Simulation summary

crystal	space group	system	observed	theory	remark	result
trigonal BaAl$_{2}$Si$_{2}$O$_{8}$	P$\bar{3}$	Ga-on-Si substitution, substitution level 1/6	-	PBEsol	-	lattice constant a 5.340 Å; lattice constant c 7.867 Å; mean distance from the doped site to its 4 nearest neighbours 1.821 Å; change in volume per atom 1.746 %
K2PtCl6-type Rb$_{2}$WCl$_{6}$	-	neutral Rb vacancy, 36-atom cell, μ$_{i}$ = μ$_{i}$(pure element)	-	r2SCAN	-	formation energy 3.11 eV
rock-salt NaCl(110) surface	Fm$\bar{3}$m	slab thickness = 15.8 Å	bulk NaCl (NaCl structure, Fm-3m): band gap 8.6 eV	LAK	-	theoretical smallest direct gap 5.184 eV
calcite-type InBO$_{3}$	-	neutral B vacancy, supercell size: 40 atoms	-	r2SCAN	doubtful	largest spin moment on one atom 0.797 μB
hexagonal SiPb	P6$_{3}$mc	-	-	PBE	-	lattice constant a 4.430 Å; lattice constant c 7.268 Å
CaNi2As2	I4/mmm	-	-	PBE	-	volume 16.8 Å³/atom
trigonal InAlPAs	P3m1	-	-	r²SCAN+D3(BJ)	doubtful: it includes the strain energy of another functional's geometry	formation energy -0.49 eV/atom
Na2Al2SiGe	P4mm	neutral Na-on-Ge antisite, 24-atom cell, from the pure elements	-	PET-OMAD-S (machine-learned potential)	-	formation energy 2.07 eV
Au	Fm-3m	(001) surface, 6.1 Å film	Au (fcc, Fm-3m): mean surface energy 1.4 J/m²	PBE+D3	doubtful: it includes the strain energy of another functional's geometry	surface energy 2.02 J/m2
trigonal TiPBr	P3m1	-	-	r²SCAN+D3(BJ)	-	lattice constant a 3.534 Å; lattice constant c 6.058 Å; density 4.023 g/cm³; mean distance to the nearest neighbour 2.490 Å; mean spacing of the layers 6.058 Å
trigonal Li$_{3}$YBi$_{2}$(10$\bar{1}$0) surface	P$\bar{3}$m1	slab thickness = 4.0 Å	-	PBEsol	-	work function 3.39 eV
hexagonal Mg$_{2}$Zr$_{3}$O$_{8}$	P6$_{3}$mc	neutral Zr vacancy, supercell size: 26 atoms	-	PBE	-	net spin moment of the cell 4.002 μB; largest spin moment on one atom 0.694 μB
alpha-MoSi$_{2}$(001) surface	I4/mmm	slab thickness = 15.7 Å	-	r2SCAN	doubtful: it includes the strain energy of another functional's geometry	surface energy 2.41 J/m2
Mg6CuSb	Amm2	In substituting for Mg (next to 10 Mg and 2 Sb), 4.17% In	-	r²SCAN+rVV10	-	density of states within about 0.4 eV of the Fermi level 0.308 states/eV per atom
GeSb2STe3	R3m	-	-	rev-vdW-DF2	-	volume 29.0 Å³/atom
TiMoCo2Si2	Pmn21	(100) surface, 3.6 Å film	-	PBE	-	work function 4.55 eV